When MgHfZnCd [I4/mmm] is calculated with PET-OMAD-S (machine-learned potential), the volume is 18.7 Å³/atom.